DFT results

| Formula | Symmetry | Method | Result |
|---|---|---|---|
| Tl$_{4}$Zr$_{6}$CCl$_{18}$ | #12 | r2SCAN+rVV10 | field gradient Vzz (Tl) -7.02 ×10²¹ V/m²; field gradient's asymmetry (Tl) 0.98; field gradient Vzz (C) 0.093 ×10²¹ V/m²; field gradient's asymmetry (C) 0.02 |
| CaAu$_{2}$S$_{2}$ | #141 | DFT-r2SCAN | field gradient Vzz (Ca) -0.55 ×10²¹ V/m²; field gradient's asymmetry (Ca) 0.00; quadrupole coupling size (Ca) 0.538 MHz; highest NQR line (Ca) 0.115 MHz; field gradient Vzz (S) -7.46 ×10²¹ V/m²; field gradient's asymmetry (S) 0.39 |
| MgAu$_{2}$HF$_{11}$ | #14 | r2SCAN+rVV10 | field gradient Vzz (Mg) -0.34 ×10²¹ V/m²; field gradient's asymmetry (Mg) 0.30; quadrupole coupling size (Mg) 1.62 MHz; highest NQR line (Mg) 0.476 MHz; field gradient Vzz (H) 2.54 ×10²¹ V/m²; field gradient's asymmetry (H) 0.02 |
| K2AsP2 | Fmmm | r2SCAN+rVV10 | field gradient Vzz (As) -19.0 ×10²¹ V/m²; field gradient's asymmetry (As) 0.66; quadrupole coupling size (As) 143 MHz; highest NQR line (As) 76.6 MHz; field gradient Vzz (P) -7.02 ×10²¹ V/m²; field gradient's asymmetry (P) 0.94 |
| ZrMnNiSi2 | I-4m2 | DFT-r2SCAN | field gradient Vzz (Zr) 0.44 ×10²¹ V/m²; field gradient's asymmetry (Zr) 0.95; quadrupole coupling size (Zr) 1.88 MHz; highest NQR line (Zr) 0.500 MHz; field gradient Vzz (Mn) -2.45 ×10²¹ V/m²; field gradient's asymmetry (Mn) 0.79 |
| Ba$_{2}$AuZn | #123 | DFT-r2SCAN | field gradient Vzz (Ba) 0.64 ×10²¹ V/m²; field gradient's asymmetry (Ba) 0.00; quadrupole coupling size (Ba) 3.64 MHz; highest NQR line (Ba) 1.82 MHz; field gradient Vzz (Zn) 1.72 ×10²¹ V/m²; field gradient's asymmetry (Zn) 0.00 |
| RbLi6NbO6 | R-3m, #166 | DFT-r2SCAN | field gradient Vzz (Rb) -4.27 ×10²¹ V/m²; field gradient's asymmetry (Rb) 0.00; quadrupole coupling size (Rb) 13.8 MHz; highest NQR line (Rb) 6.89 MHz; field gradient Vzz (Li) 0.24 ×10²¹ V/m²; field gradient's asymmetry (Li) 0.31 |
| Hg$_{3}$CdH$_{4}$ | #71 | r2SCAN+rVV10 | field gradient Vzz (Cd) 19.9 ×10²¹ V/m²; field gradient's asymmetry (Cd) 0.34; field gradient Vzz (H) 3.21 ×10²¹ V/m²; field gradient's asymmetry (H) 0.00; quadrupole coupling size (H) 0.222 MHz; highest NQR line (H) 0.166 MHz |
| SrFeGe2 | P21/m | DFT-r2SCAN | field gradient Vzz (Sr) 1.98 ×10²¹ V/m²; field gradient's asymmetry (Sr) 0.90; quadrupole coupling size (Sr) 14.6 MHz; highest NQR line (Sr) 2.26 MHz; field gradient Vzz (Fe) -4.95 ×10²¹ V/m²; field gradient's asymmetry (Fe) 0.86 |
| NbPd$_{2}$Au$_{6}$ | #12 | DFT-r2SCAN | field gradient Vzz (Nb) -3.27 ×10²¹ V/m²; field gradient's asymmetry (Nb) 0.36; quadrupole coupling size (Nb) 25.3 MHz; highest NQR line (Nb) 4.17 MHz; field gradient Vzz (Pd) -4.68 ×10²¹ V/m²; field gradient's asymmetry (Pd) 0.55 |
| Sr2PdAuAs2 | P-6m2 | DFT-r2SCAN | field gradient Vzz (Sr) -1.18 ×10²¹ V/m²; field gradient's asymmetry (Sr) 0.00; quadrupole coupling size (Sr) 8.69 MHz; highest NQR line (Sr) 1.45 MHz |
| CsHf$_{2}$Br$_{9}$ | #13 | r2SCAN+rVV10 | field gradient Vzz (Cs) 1.75 ×10²¹ V/m²; field gradient's asymmetry (Cs) 0.21; quadrupole coupling size (Cs) 0.145 MHz; highest NQR line (Cs) 0.031 MHz; field gradient Vzz (Hf) 4.37 ×10²¹ V/m²; field gradient's asymmetry (Hf) 0.49 |
| Ba$_{3}$Sn$_{4}$Ge$_{2}$ | #12 | DFT-r2SCAN | field gradient Vzz (Ge) -4.72 ×10²¹ V/m²; field gradient's asymmetry (Ge) 0.42; quadrupole coupling size (Ge) 22.4 MHz; highest NQR line (Ge) 3.67 MHz |
| Fr$_{2}$CuO$_{2}$ | #139 | r2SCAN+rVV10 | field gradient Vzz (O) 0.76 ×10²¹ V/m²; field gradient's asymmetry (O) 0.00; quadrupole coupling size (O) 0.470 MHz; highest NQR line (O) 0.141 MHz |
| CuNi4InSe8 | F-43m | DFT-r2SCAN | field gradient Vzz (Cu) 0.00 ×10²¹ V/m²; field gradient Vzz (Ni) -1.22 ×10²¹ V/m²; field gradient's asymmetry (Ni) 0.00; quadrupole coupling size (Ni) 4.77 MHz; highest NQR line (Ni) 2.38 MHz; field gradient Vzz (In) 0.00 ×10²¹ V/m² |
| K$_{4}$LiCu$_{3}$F$_{12}$ | #229 | DFT-r2SCAN | field gradient Vzz (K) -0.36 ×10²¹ V/m²; field gradient's asymmetry (K) 0.81; quadrupole coupling size (K) 0.532 MHz; highest NQR line (K) 0.293 MHz; field gradient Vzz (Li) -0.067 ×10²¹ V/m²; field gradient's asymmetry (Li) 0.00 |
| Ti$_{3}$Pd$_{4}$Al | #51 | DFT-r2SCAN | field gradient Vzz (Al) 0.41 ×10²¹ V/m²; field gradient's asymmetry (Al) 0.92; quadrupole coupling size (Al) 1.44 MHz; highest NQR line (Al) 0.385 MHz |
| Pm$_{6}$NiSi$_{2}$S$_{14}$ | #143 | DFT-r2SCAN | field gradient Vzz (Ni) 0.81 ×10²¹ V/m²; field gradient's asymmetry (Ni) 0.00; quadrupole coupling size (Ni) 3.18 MHz; highest NQR line (Ni) 1.59 MHz |
| ScHf$_{2}$Sb | #63 | DFT-r2SCAN | field gradient Vzz (Sc) -3.36 ×10²¹ V/m²; field gradient's asymmetry (Sc) 0.04; quadrupole coupling size (Sc) 17.9 MHz; highest NQR line (Sc) 3.83 MHz; field gradient Vzz (Sb) -0.65 ×10²¹ V/m²; field gradient's asymmetry (Sb) 0.00 |
| Y$_{3}$Au$_{4}$Ga$_{2}$ | #12 | DFT-r2SCAN | field gradient Vzz (Ga) 11.4 ×10²¹ V/m²; field gradient's asymmetry (Ga) 0.20; quadrupole coupling size (Ga) 47.3 MHz; highest NQR line (Ga) 23.8 MHz |
| Ba$_{4}$ZnTiTa$_{2}$O$_{12}$ | #123 | DFT-r2SCAN | field gradient Vzz (Ba) 0.092 ×10²¹ V/m²; field gradient's asymmetry (Ba) 0.90; quadrupole coupling size (Ba) 0.525 MHz; highest NQR line (Ba) 0.296 MHz; field gradient Vzz (Zn) 1.45 ×10²¹ V/m²; field gradient's asymmetry (Zn) 0.00 |
| Ti$_{3}$Ge | #221 | DFT-r2SCAN | field gradient Vzz (Ti) -5.27 ×10²¹ V/m²; field gradient's asymmetry (Ti) 0.00; quadrupole coupling size (Ti) 31.5 MHz; highest NQR line (Ti) 6.75 MHz; field gradient Vzz (Ge) 0.00 ×10²¹ V/m² |
| Ti$_{2}$PdSn | #139 | DFT-r2SCAN | field gradient Vzz (Ti) 1.13 ×10²¹ V/m²; field gradient's asymmetry (Ti) 0.00; quadrupole coupling size (Ti) 6.76 MHz; highest NQR line (Ti) 1.45 MHz; field gradient Vzz (Pd) -9.11 ×10²¹ V/m²; field gradient's asymmetry (Pd) 0.00 |
| SrCa$_{12}$Zn$_{6}$ | #204 | DFT-r2SCAN | field gradient Vzz (Sr) 0.00 ×10²¹ V/m²; field gradient Vzz (Ca) -1.45 ×10²¹ V/m²; field gradient's asymmetry (Ca) 0.79; quadrupole coupling size (Ca) 1.43 MHz; highest NQR line (Ca) 0.287 MHz; field gradient Vzz (Zn) 1.12 ×10²¹ V/m² |